Q: What does r2SCAN+rVV10 give for the reaction C8H11O2Si* + H2 → C8H12O2Si + H* at a full inhibitor layer of trimethoxy(phenyl)silane (bound by SiPh(OMe)3 + H* → SiC8H11O2* + CH4O; 2.1 per nm²) on amorphous SiO2 with 4.1 OH per nm² (1.45 nm² cell) (remark: one patch of a glass that a learned potential made; the slab has a lower form)?
A: The length of the new H-O bond in the product is 0.97 Å.